## NiPd$_{3}$(0001) slab (P6$_{3}$/mmc), 8.8 Å thick film
DFT (LDA) results
net magnetic moment: 0.4 μB/atom

## NiPdCo$_{2}$ (I$\bar{4}$m2)
DFT-PBEsol results
net magnetic moment: 1.1 μB/atom

## Ni$_{2}$Pt$_{3}$Co (C2/m)
DFT-PBEsol results
net magnetic moment: 0.7 μB/atom

## A15 Fe(001) slab, 5.0 Å thick film
DFT-HSE06 results
net magnetic moment: 3.0 μB/atom

## AlNiEr(10$\bar{1}$0) slab (P$\bar{6}$2m), 6.0 Å thick film
BEEF-vdW results
net magnetic moment: 0.8 μB/atom

## AlNi$_{5}$Pt$_{6}$(100) slab (C2/m), 6.5 Å thick film
BEEF-vdW results
net magnetic moment: 0.4 μB/atom

## Co$_{2}$NbV$_{3}$ (P4/mmm)
DFT-r2SCAN results
net magnetic moment: 0.6 μB/atom

## Mn3FeNi2 (P4/mmm), (110) surface, 4.0 Å film
DFT-HSE06 results
net magnetic moment: 2.8 μB/atom

## Ga$_{5}$Co$_{6}$Fe (Cmmm)
DFT-HSE06 results
net magnetic moment: 0.8 μB/atom

## Fe2CoNi3 (P-3m1), (11-20) surface, 6.2 Å film
DFT-PBEsol results
net magnetic moment: 1.6 μB/atom

## Ni$_{5}$PdFe$_{4}$(110) slab (Pmmm), 8.2 Å thick film
DFT-PBEsol results
net magnetic moment: 1.5 μB/atom

## Mg4Co (C2/c)
LDA+SOC results
net magnetic moment: 0.2 μB/atom

## Au$_{9}$MnTaHf (I4/mmm)
N12 results
net magnetic moment: 0.4 μB/atom

## InNiF6 (R-3)
DFT-r2SCAN results
net magnetic moment: 0.4 μB/atom

## GaCrAg$_{2}$F$_{8}$(010) slab (Cmmm), 3.8 Å thick film
DFT-PBEsol results
net magnetic moment: 0.2 μB/atom

## Co$_{3}$Si(001) slab (Cmcm), 7.3 Å thick film
DFT-r2SCAN results
net magnetic moment: 1.1 μB/atom